Computed values

GeSiO4 (space group P3, no. 143) (P3 order with 62% unlike pairs) was studied in DFT (PBEsol) (remark: doubtful: it includes the strain energy of another functional's geometry), where its ΔE vs. P321 order equals 4.292 meV per atom.